Relaxed structures from a DFT study of interstitial O near the interface of Hf0.5Zr0.5O2/SiO2 on Si(001)

They can include metastable forms and reference structures, such as a clean host or a free molecule. Learned potentials proposed many of the starting structures, and made any amorphous part.

A periodic cell (H8Hf34O261Si244Zr32, charge -1, net moment 1 μB), relaxed in HSE06:
579
Lattice="10.8885 10.8885 0 -10.8885 10.8885 0 1.0861 -0.355 38.0228" pbc="T T T"
O -2.545 8.087 0.229
O -8.015 13.59 0.177
O 2.873 13.587 0.174
O -2.546 18.977 0.233
Si -1.409 9.246 0.27
Si -6.843 14.719 0.301
Si 4.045 14.717 0.298
Si -1.409 20.136 0.271
Si 1.609 1.708 0.43
Si 2.023 7.036 0.372
Si 1.609 12.593 0.426
Si 2.025 17.927 0.376
Si -3.669 6.952 0.508
Si -6.759 9.374 0.454
Si 4.129 9.37 0.453
Si -3.668 17.84 0.51
Si -1.694 3.551 0.636
Si -3.37 12.666 0.584
Si 7.519 12.664 0.585
Si -1.694 14.441 0.637
Si 0.264 8.128 1.555
Si -8.043 10.925 1.644
Si 2.845 10.921 1.641
Si 0.264 19.018 1.558
Si 3.035 5.441 1.726
Si -2.392 10.882 1.722
Si 8.497 10.883 1.726
Si -5.2 13.65 1.679
Si 5.688 13.648 1.676
Si 3.039 16.329 1.724
Si -2.563 5.364 1.817
Si -5.232 8.17 1.769
Si 5.656 8.168 1.771
Si -2.563 16.252 1.822
Si 0.119 2.739 1.874
Si 0.12 13.625 1.87
Si -1.08 6.771 3.009
Si -9.341 9.51 3.018
Si 1.547 9.508 3.016
Si -6.597 12.247 3.002
Si 4.291 12.244 2.997
Si -1.079 17.661 3.012
Si 1.578 4.135 3.087
Si -6.529 6.773 3.139
Si 4.355 6.774 3.142
Si -3.831 9.548 3.065
Si 7.056 9.547 3.069
Si 1.581 15.021 3.081
Si -1.088 1.267 3.207
Si -3.945 4.083 3.176
Si -1.087 12.152 3.203
Si -3.945 14.971 3.182
Si -2.459 8.14 4.388
Si -7.954 8.164 4.403
Si 2.93 8.165 4.407
Si -5.235 10.89 4.404
Si 5.651 10.893 4.405
Si -7.94 13.608 4.402
Si 2.95 13.605 4.396
Si -2.46 19.029 4.393
Si -2.52 2.684 4.456
Si 0.231 5.466 4.459
Si -10.613 10.813 4.515
Si 0.275 10.809 4.512
Si -2.516 13.567 4.454
Si 0.236 16.351 4.455
Si -5.227 5.443 4.553
Si -5.232 16.332 4.557
Si -1.135 4.067 5.795
Si 4.273 4.056 5.833
Si -3.808 6.808 5.821
Si 1.587 6.819 5.804
Si -6.576 9.514 5.78
Si -1.128 9.468 5.817
Si 4.306 9.519 5.782
Si -9.261 12.235 5.811
Si -3.878 12.219 5.802
Si 1.628 12.233 5.804
Si 7.004 12.227 5.803
Si -1.129 14.949 5.789
Si 4.276 14.943 5.823
Si -3.813 17.698 5.823
Si 1.594 17.703 5.797
Si -1.128 20.361 5.819
Si -2.498 10.851 7.142
Si 8.387 10.863 7.14
Si 0.236 2.705 7.158
Si -2.474 5.424 7.189
Si 2.928 5.449 7.167
Si 0.228 8.132 7.194
Si -5.199 8.161 7.162
Si 5.685 8.171 7.162
Si -7.908 10.878 7.179
Si 2.974 10.884 7.184
Si -5.222 13.586 7.161
Si 0.24 13.588 7.155
Si 5.663 13.594 7.165
Si -2.477 16.302 7.176
Si 2.937 16.332 7.158
Si 0.234 19.017 7.182
Si -1.147 1.338 8.504
Si -3.863 4.056 8.528
Si 1.583 4.086 8.526
Si -6.561 6.774 8.517
Si 4.319 6.789 8.516
Si -9.282 9.493 8.515
Si -3.827 9.505 8.536
Si 1.593 9.507 8.525
Si 7.049 9.531 8.533
Si -6.536 12.23 8.546
Si -1.143 12.219 8.501
Si 4.336 12.248 8.55
Si -3.857 14.931 8.523
Si 1.589 14.974 8.515
Si -1.128 17.664 8.542
Si -1.12 6.776 8.568
Si 11.093 10.834 9.84
Si 2.993 2.749 9.855
Si -5.212 5.414 9.902
Si 0.232 5.417 9.929
Si 5.677 5.414 9.874
Si -7.902 8.143 9.884
Si -2.494 8.133 9.928
Si 8.39 8.143 9.892
Si 2.982 8.169 9.886
Si 0.197 10.845 9.866
Si -5.16 10.869 9.902
Si 5.721 10.908 9.905
Si -2.512 13.55 9.891
Si 8.379 13.578 9.892
Si 2.985 13.653 9.877
Si 0.221 16.299 9.893
Si 1.619 1.324 11.083
Si 1.586 12.254 11.111
Si 1.625 6.8 11.245
Si 7.003 6.789 11.235
Si -6.48 9.47 11.234
Si 4.373 9.539 11.23
Si -1.181 14.946 11.219
Si 1.594 17.676 11.221
Si -1.173 4.052 11.253
Si 4.359 4.069 11.29
Si -3.861 6.756 11.28
Si -1.149 9.504 11.304
Si 9.738 9.502 11.267
Si -3.823 12.186 11.334
Si 7.047 12.253 11.336
Si 4.343 14.975 11.327
Si 0.247 2.609 12.436
Si -7.871 10.909 12.424
Si 3.004 10.991 12.456
Si 0.197 13.528 12.473
Si 3.017 5.494 12.62
Si 0.276 8.161 12.613
Si 5.695 8.167 12.641
Si -2.544 16.316 12.588
Si 2.956 16.38 12.632
Si 0.245 19.026 12.594
Si -2.52 5.413 12.671
Si -5.173 8.097 12.702
Si 8.368 10.821 12.688
Si -5.181 13.569 12.684
Si -2.53 10.774 12.77
Si 5.708 13.624 12.753
Si 1.629 3.977 13.71
Si -9.156 9.528 13.764
Si 1.7 9.622 13.787
Si 1.532 14.927 13.767
Si 9.891 12.115 13.894
Si -1.163 17.686 13.929
Si -1.069 6.767 13.955
Si -6.549 12.118 13.952
Si -1.085 12.196 13.956
Si 4.286 12.238 14.014
Si 4.269 6.925 14.074
Si 7.02 9.478 14.132
Si -3.868 14.979 14.051
Si 4.225 17.773 14.062
Si -3.833 9.347 14.24
Si 7.1 14.931 14.17
Si 2.702 2.449 15.092
Si 0.151 5.116 15.056
Si 0.017 16.063 15.101
Si 0.635 0.118 15.171
Si -2.006 2.833 15.194
Si 5.148 10.416 15.248
Si 0.604 11.118 15.197
Si 2.648 13.479 15.193
Si -2.167 13.819 15.229
Si 5.867 5.754 15.323
Si -7.57 8.711 15.28
Si 3.327 8.81 15.253
Si -5.739 10.321 15.279
Si 8.233 7.854 15.437
O 1.613 1.348 15.606
O -0.927 4.003 15.634
Si -2.497 7.741 15.565
O 1.6 12.321 15.674
O -1.073 14.959 15.692
O 7.075 6.758 15.756
O -3.515 6.569 16.044
H 0.936 5.74 16.141
H 0.781 16.726 16.178
Si -4.255 5.142 16.256
O 3.151 3.245 16.431
O -2.695 13.012 16.548
O 3.028 14.327 16.528
O 0.354 10.285 16.582
O 8.463 12.94 16.58
O 0.356 21.096 16.57
O 5.143 5.389 16.731
O 2.585 8.767 16.745
H -5.479 10.78 16.672
H 5.462 10.801 16.653
O 2.505 19.487 16.725
O 5.212 16.41 16.948
O -1.998 19.064 16.907
O -1.723 8.157 16.956
O -3.496 4.214 17.358
Si 1.399 9.528 17.581
Si 1.294 20.201 17.567
Si 8.179 13.803 17.933
O -4.434 14.365 17.868
Si 2.7 3.334 17.984
O -0.605 6.007 18.039
Si -3.08 13.51 18.045
Si 2.438 14.606 18.019
O 0.841 14.923 17.973
O -1.053 16.829 17.956
O 1.269 4.079 18.127
Si -5.52 15.515 18.13
Si -0.885 7.593 18.237
Si -1.173 18.432 18.164
O 0.308 19.085 18.2
O 0.508 8.417 18.358
O -1.308 3.455 18.538
Si 4.778 16.526 18.519
O 2.098 10.591 18.584
O -8.22 12.738 18.582
O -1.784 14.352 18.56
Si -0.56 15.431 18.629
O 3.281 15.87 18.612
O 3.922 4.147 18.673
Si -0.155 4.589 18.719
O -8.93 10.216 18.729
O 2.68 13.233 18.84
O -3.509 12.298 18.994
O 7.37 12.863 18.987
O -5.918 7.152 19.099
O 6.015 5.576 19.263
O 5.8 15.599 19.371
Si 2.079 11.91 19.549
O -1.752 7.807 19.609
Si -8.852 11.619 19.551
O -1.961 18.709 19.574
O 0.527 1.219 19.885
O -4.283 9.937 19.938
O 6.558 10.372 19.916
O 0.515 12.229 19.872
Si 7.426 11.743 20.196
O -0.267 15.71 20.184
O -0.025 4.847 20.291
Si -3.417 11.281 20.261
O 9.007 11.361 20.345
O -1.781 11.113 20.405
Hf -5.071 8.19 20.585
Si -4.537 16.195 20.824
O -8.028 11.501 20.914
O 2.903 11.627 20.898
Si 6.364 15.639 20.877
Si -0.562 1.065 21.041
Si -0.559 11.952 21.028
O -3.021 4.262 21.11
Si -1.815 7.973 21.221
Hf 5.995 8.984 21.222
O -3.118 15.522 21.166
Si -1.706 18.96 21.164
O -4.566 6.305 21.385
O -0.443 19.828 21.436
O 6.353 6.807 21.456
O -5.663 15.201 21.456
O 6.988 12.293 21.641
O 3.184 5.878 21.664
O -3.836 11.94 21.665
O 5.277 14.777 21.725
O 3.446 16.676 21.737
Zr -1.134 4.485 21.835
O -3.323 8.334 21.768
O 4.16 8.343 21.843
Zr -1.213 15.417 21.834
O -0.801 2.452 21.904
O -6.563 8.282 21.926
O 7.858 8.721 21.948
O -0.824 8.98 21.895
O -0.932 13.337 21.864
O -1.638 6.547 22.017
O 1.535 7.881 22.064
O -1.605 17.57 22.053
O 1.691 18.654 22.067
O 2.853 3.23 22.211
Si 3.832 4.497 22.22
Si 2.99 7.331 22.333
O 10.856 11.141 22.345
O 0.128 11.227 22.311
O 2.738 14.14 22.288
Si 3.894 15.245 22.359
Si 3.127 18.119 22.386
O 5.456 10.332 22.587
O -5.961 10.737 22.745
Hf -7.664 11.965 22.805
Hf 3.056 12.007 22.828
Zr 0.711 20.129 23.062
O 0.396 4.853 23.19
Zr 0.635 9.301 23.156
O 0.343 15.739 23.174
Zr -3.385 6.66 23.291
Zr 7.546 6.741 23.319
O 2.576 10.049 23.294
O -8.37 10.019 23.363
Hf -4.442 11.837 23.547
Hf 6.558 11.847 23.535
O 4.813 12.851 23.627
O 1.561 1.851 23.73
O -5.994 13.109 23.728
O 1.504 12.756 23.787
O -4.457 16.021 23.826
O 3.771 4.762 23.864
O -2.049 4.886 23.939
O -4.449 5.038 23.898
Hf -0.528 12.502 23.937
O -2.079 15.855 23.947
Hf -0.45 1.57 23.952
O 3.292 7.343 24.013
O 8.395 12.908 24.025
O -2.543 12.998 24.001
O 3.8 15.503 23.994
O 3.362 18.131 24.045
O -5.015 7.611 24.108
O 5.85 7.698 24.084
Zr -6.394 9.277 24.066
Zr 4.418 9.284 24.136
Hf 1.837 3.849 24.196
Hf 1.775 14.77 24.245
O 0.573 18.752 24.618
O 0.543 7.877 24.672
Zr -0.501 6.055 24.755
O -2.222 7.445 24.782
O -4.6 10.184 24.814
O -0.315 10.711 24.765
O 10.622 10.672 24.788
Zr -0.508 16.979 24.764
O -2.199 18.408 24.809
O 6.2 10.255 24.92
Hf 5.008 6.018 25.002
Zr -3.428 14.585 25.019
O 3.654 11.277 25.133
Zr 7.512 14.552 25.078
Hf 5.031 16.867 25.069
O -7.185 11.359 25.154
O 0.086 3.118 25.291
O 0.042 14.007 25.303
O 1.347 5.541 25.495
O 6.54 12.658 25.541
O 1.341 16.434 25.49
O -4.33 12.593 25.614
Zr -6.36 13.177 25.848
Zr 4.501 13.157 25.762
O 2.675 3.087 25.945
O -5.318 15.014 25.939
Hf 2.113 7.373 26.019
O -7.218 8.847 25.979
O 3.68 8.826 26.046
O 2.648 13.934 25.962
O 5.568 14.969 26.035
Hf 2.133 18.279 26.009
O -4.223 6.323 26.409
O 6.674 6.337 26.366
O 3.726 6.112 26.533
O -1.15 6.039 26.638
O -2.293 9.777 26.552
O 8.595 9.804 26.573
O -1.142 16.941 26.64
O 3.719 17.008 26.562
Zr -4.086 10.702 26.743
Hf -2.619 7.616 26.796
Hf 8.269 7.63 26.821
Hf -0.389 10.482 26.815
Hf 10.514 10.492 26.81
Zr 6.8 10.687 26.79
O 1.44 0.829 26.928
O 1.238 9.163 26.899
Zr -7.878 10.517 26.911
Zr 2.997 10.517 26.948
O 1.424 11.702 26.922
O -2.941 14.672 26.935
O 1.237 20.045 26.893
O -2.92 3.793 26.983
O -0.974 1.516 27.113
O -0.981 12.39 27.115
Hf 0.897 2.766 27.174
Hf 0.886 13.641 27.206
O -6.167 11.752 27.423
O 4.686 11.838 27.386
O -4.42 8.875 27.597
O 6.495 8.852 27.611
Zr -4.427 15.836 27.903
Zr -4.422 4.959 27.966
O 1.863 6.919 28.081
O -0.952 7.955 28.077
O 1.857 17.816 28.072
O -0.962 18.846 28.096
O -3.62 12.019 28.236
O 7.246 12.075 28.216
O -0.523 3.963 28.258
O -0.545 14.848 28.252
O 2.213 3.802 28.381
Hf -2.063 13.432 28.427
O -5.989 14.495 28.397
O 2.2 14.713 28.382
Zr 3.3 5.519 28.514
Hf 8.855 13.434 28.451
O 4.872 14.589 28.549
Zr 3.309 16.426 28.543
O -2.891 6.21 28.609
O -2.901 17.086 28.59
Hf -0.963 5.907 28.791
Hf -0.969 16.795 28.798
O 5.164 6.414 28.887
O -5.721 6.45 28.905
O -8.122 9.719 28.908
O 2.739 9.726 28.933
O -0.298 10.367 28.912
O 10.601 10.364 28.92
Zr 0.789 8.55 29.027
Zr 0.801 19.438 29.019
Zr -5.302 12.749 29.255
Zr 5.579 12.806 29.254
Hf 5.749 8.348 29.437
Hf -5.14 8.388 29.435
O 0.904 12.793 29.429
O 0.884 1.905 29.455
O -3.634 14.374 29.463
O 7.27 14.38 29.483
O 5.372 10.478 29.681
O -5.511 10.505 29.752
O -7.186 12.41 29.953
O 3.714 12.411 29.96
O 0.152 6.968 30.176
O 0.154 17.861 30.177
Hf 2.341 2.992 30.263
O -1.658 12.794 30.317
O 9.221 12.776 30.338
Hf 2.349 13.893 30.256
O 2.905 5.121 30.421
O 7.348 8.236 30.449
O -3.54 8.256 30.443
O 2.876 16.029 30.438
Hf -7.335 10.376 30.573
Hf 3.582 10.379 30.57
Zr -0.027 11.412 30.632
Zr 10.865 11.402 30.641
O -1.361 4.668 30.837
O -1.36 15.565 30.834
O 0.876 9.388 30.947
O 0.918 20.275 30.944
O -6.5 8.498 30.959
O 4.406 8.496 30.962
O -5.063 13.413 31.324
O 5.837 13.397 31.333
Zr -2.993 14.16 31.457
Zr 7.904 14.151 31.478
O 1.954 0.873 31.688
O 1.055 3.725 31.723
O 1.947 11.76 31.676
O 1.053 14.602 31.718
Si -0.316 4.521 32.045
Si 7.706 8.448 32.005
Si -3.189 8.453 32.002
Si -0.314 15.407 32.04
O 3.495 3.407 32.137
O 3.505 14.301 32.125
O -3.813 4.96 32.181
Hf 0.258 7.89 32.2
O -3.811 15.854 32.176
Hf 0.272 18.778 32.196
O 2.394 7.24 32.326
O -1.727 7.897 32.259
O 2.393 18.127 32.338
O -1.717 18.79 32.255
O -3.43 9.996 32.392
O 7.46 9.994 32.385
O -1.017 11.034 32.353
O 9.877 11.018 32.364
Zr 2.507 5.212 32.524
Zr 2.506 16.099 32.535
Si -6.072 13.514 32.598
Si 4.817 13.51 32.596
O 0.332 5.845 32.689
O -3.079 12.639 32.711
O 7.816 12.63 32.732
O 0.337 16.73 32.684
O -4.376 7.632 32.842
O -7.671 9.867 32.775
O 3.215 9.866 32.762
O 6.521 7.633 32.852
O 4.749 5.994 33.041
Hf -6.826 7.985 33.015
Hf 4.059 7.982 33.018
Si -2.485 11.175 33.001
Si 8.408 11.164 33.008
O -6.64 12.044 33.001
O 4.24 12.041 32.989
O 4.745 16.879 33.042
Si -8.141 11.388 33.073
Si 2.738 11.385 33.062
O -1.084 3.61 33.18
Si -4.501 5.984 33.186
Si 6.393 5.984 33.188
O -1.082 14.5 33.178
O -5.471 14.227 33.941
O 5.416 14.218 33.94
O 0.292 8.722 34.01
O 0.296 19.607 34.009
O 1.929 0.797 34.401
O 1.924 11.682 34.393
O 2.446 5.249 34.486
O 2.444 16.135 34.496
O -3.693 5.876 34.602
O -2.627 10.988 34.625
O 8.261 10.971 34.632
O -3.688 16.759 34.604
Si -0.883 3.45 34.831
Si -0.881 14.342 34.827
O 3.423 7.662 34.889
O 3.429 18.549 34.89
O 0.638 2.895 35.199
O 0.637 13.78 35.197
O -1.617 7.469 35.349
O -1.615 18.359 35.349
O 3.492 2.545 35.446
O -1.254 4.914 35.395
Si -0.125 8.147 35.445
O -2.071 13.409 35.357
O 3.492 13.424 35.441
O 8.821 13.397 35.357
O -1.245 15.807 35.394
Si -0.123 19.037 35.445
Si 1.967 1.953 35.543
Si 2.462 6.497 35.512
Si 1.966 12.835 35.539
Si -5.773 13.696 35.464
Si 5.116 13.687 35.463
Si 2.466 17.388 35.516
Si -2.397 6.07 35.571
Si 7.827 12.145 35.649
Si -3.063 12.155 35.648
O -4.672 12.486 35.606
O 6.217 12.478 35.605
Si -2.392 16.958 35.572
O 0.954 7.006 35.818
O 0.959 17.9 35.823
O -0.076 9.219 36.7
O -5.446 14.685 36.725
O 5.442 14.679 36.721
O -0.077 20.109 36.702
O 1.891 1.25 37.005
O 2.895 5.923 36.974
O 1.891 12.131 37
O 2.898 16.815 36.979
O -3.016 6.004 37.073
O -3.01 16.891 37.074
O -2.729 11.693 37.152
O 8.159 11.687 37.155
H -0.127 3.624 37.331
H -5.022 9.596 37.271
H 5.868 9.59 37.27
H -0.13 14.516 37.332
O -6.756 7.891 38.002
O 4.134 7.886 37.998
